Crystal, Case, Theory, Pt self-force constant along the softest principal axis [eV/Å²], Middle eigenvalue of the on-site force-constant matrix of Pt [eV/Å²], Pt self-force constant along the stiffest principal axis [eV/Å²]
wurtzite aluminum nitride, "Pt incorporated on the Al sublattice (Pt_{Al}), neutral, 3 unpaired electrons", DFT-r2SCAN, 10.8, 10.8, 11.2